{"formula": "Mn5TeCl9", "sg": "P21212", "case": "transition: Néel", "xc": "r2SCAN linear response", "mean-field Néel temperature by linear response [K]": 208, "Curie-Weiss temperature by linear response [K]": -231}
{"formula": "CoO", "sg": "C2/m", "xc": "r2SCAN linear response", "mean-field Néel temperature by linear response [K]": 504}
{"formula": "Ru₂Fe₂Li₂O₉", "sg": "P3̄c1, no. 165", "case": "transition: Néel", "xc": "r2SCAN linear response", "mean-field Néel temperature by linear response [K]": 1124, "Curie-Weiss temperature by linear response [K]": -751, "magnon bandwidth by linear response [meV]": 289, "magnon speed by linear response [km/s]": 35.2}
{"formula": "FeAgRbF₆", "sg": "Cccm, no. 66", "case": "transition: Néel", "xc": "r2SCAN+U linear response", "mean-field Néel temperature by linear response [K]": 474, "Curie-Weiss temperature by linear response [K]": -186, "magnon bandwidth by linear response [meV]": 534, "magnon speed by linear response [km/s]": 28.4}
{"formula": "Mn₂BaN₂", "sg": "I4/mmm, no. 139", "case": "transition: Néel", "xc": "r2SCAN linear response", "mean-field Néel temperature by linear response [K]": 2428, "Curie-Weiss temperature by linear response [K]": -4053, "magnon bandwidth by linear response [meV]": 319, "magnon speed by linear response [km/s]": 80.9}